Simulation summary

the gas-phase ion-pair formation e⁻ + MoF3Cl → MoF3⁺ + Cl⁻ + e⁻ by CCSD(T)//ωB97X-D3(BJ) (remark: not checked against measurements) => thermochemical threshold energy at 0 K 9.25 eV
dissociative electron capture by gaseous Si(SiCl3)Cl to give Si(SiCl3)⁻ and atomic chlorine by ωB97M-V//ωB97X-D3(BJ) (remark: not checked against measurements) => thermochemical threshold energy at 0 K 1.93 eV
gas-phase dissociative ionization e⁻ + BMe3(OH2) → BMe2(OH2)⁺ + CH3 + 2 e⁻ by PBE0-D3(BJ)//ωB97X-D3(BJ) (remark: not checked against measurements) => thermochemical threshold energy at 0 K 8.77 eV
the gas-phase dissociative electron attachment e⁻ + CuO2 → CuO + O⁻ by r²SCAN-D4//ωB97X-D3(BJ) (remark: not checked against measurements; the double hybrid and the other functionals disagree; a ground state's spin is unsure) => thermochemical threshold energy at 0 K 1.86 eV
gas-phase ion-pair formation e⁻ + ZnMe(dmae) → ZnMe⁻ + dmae⁺ (rearranged) + e⁻, dmae: 2-dimethylaminoethoxo by r²SCAN-D4//ωB97X-D3(BJ) (remark: not checked against measurements) => thermochemical threshold energy at 0 K 8.35 eV
gas-phase dissociative ionization e⁻ + MoO(OEt) → MoO⁺ + OEt + 2 e⁻ by r²SCAN-D4//ωB97X-D3(BJ) (remark: not checked against measurements; a ground state's spin is unsure; a structure keeps a stray imaginary mode) => thermochemical threshold energy at 0 K 12.03 eV
electron-attachment-induced fragmentation of an isolated (AlF3)2 cluster into AlF3⁻ and AlF3 by r²SCAN-D4//ωB97X-D3(BJ) (remark: not checked against measurements) => thermochemical threshold energy at 0 K 1.10 eV
gas-phase ion-pair formation e⁻ + SnHMe → SnH⁺ + CH3⁻ + e⁻ by CCSD(T)//ωB97X-D3(BJ) (remark: not checked against measurements) => thermochemical threshold energy at 0 K 9.55 eV
the gas-phase dissociative ionization e⁻ + GeFBr2 → GeFBr⁺ + Br + 2 e⁻ by B2GP-PLYP-D3(BJ)//ωB97X-D3(BJ) (remark: not checked against measurements) => thermochemical threshold energy at 0 K 11.65 eV
Cl⁻ formation from gaseous BCl3(NH3) by electron-induced ion-pair dissociation, leaving BCl2(NH3)⁺ by PBE0-D3(BJ)//ωB97X-D3(BJ) (remark: not checked against measurements) => thermochemical threshold energy at 0 K 7.01 eV
the gas-phase dissociative ionization e⁻ + ScH2(NH2) → ScH(NH2) + H⁺ + 2 e⁻ by ωB97M-V//ωB97X-D3(BJ) (remark: not checked against measurements) => thermochemical threshold energy at 0 K 16.61 eV
gas-phase dissociative ionization e⁻ + Sn(iPr)(NMe2)3 → Sn(iPr)(NMe2)2 + NMe2⁺ + 2 e⁻ by PBE0-D3(BJ)//ωB97X-D3(BJ) (remark: not checked against measurements; a ground state's spin is unsure; the ion is taken intact, though it has a lower isomer) => thermochemical threshold energy at 0 K 11.01 eV